1. In₂CTe(112̄0) surface in R3m, 5.9 Å film: PBEsol electron affinity χ 4.34 eV
2. theta-Al₂O₃(100) surface, 11.6 Å film: PBE+D4 electron affinity χ 2.59 eV; vs observed: Al2O3 (amorphous): electron affinity 3 eV
3. HfSeS in P3m1, 2D sheet, 1 layer: LDA (remark: doubtful) electron affinity χ 5.45 eV
4. PbBr2 in Cmce, sheet, 4 layers: LDA electron affinity χ 4.43 eV
5. ZrNCl, 2D sheet: PBE+D2 electron affinity χ 4.69 eV
6. monoclinic AlGaO₃(100) surface, 5.2 Å film: PBE electron affinity χ 4.39 eV
7. InGaSeTe(100) surface in C2, 8.4 Å film: HSE06@PBE electron affinity χ 3.87 eV
8. BiSbS₃ in R3m, 2D sheet, 3 layers: PBE+D3(BJ) (remark: doubtful) electron affinity χ 5.19 eV
9. CdZnCl₂Br₂ in Cm, 2D sheet, 2 layers: PBE+rVV10L electron affinity χ 3.88 eV
10. MgGeO3 in C2/m, (001) surface, 17.8 Å film: HSE06@PBE electron affinity χ 4.28 eV
11. InAl₂P₂As(112̄0) surface in P3m1, 6.0 Å film: PBE electron affinity χ 5.02 eV
12. ordered PbS₀.₈Te₀.₂(110) surface in C2/m, 8.2 Å film: PBE electron affinity χ 3.48 eV